Simulation summary

When NbTi2PbO6 (R32) is calculated with SevenNet-0 (machine-learned potential) (remark: without LO-TO splitting), the highest Γ-point phonon frequency is 583 cm^-1.